- cubic Fr2MoCuI6 (Fm-3m, cubic), at 0.5 GPa: r2SCAN+rVV10 (remark: not the ground state) magnetic moment 0.3 Bohr magnetons per atom
- trigonal SrFe2O6 (P-31m, trigonal), in the unit cell of SrRu2O6: HSE06 hybrid DFT magnetic moment 0.7 Bohr magnetons per atom
- tetragonal Nb2Co (I4/mmm, tetragonal): DFT (PBEsol) magnetic moment 0.1 Bohr magnetons per atom
- CoBi2O6 (P-31m), +2.4% uniaxial strain along [0001]: r2SCAN meta-GGA (remark: doubtful: two programs disagree under PBEsol) magnetic moment 0.3 Bohr magnetons per atom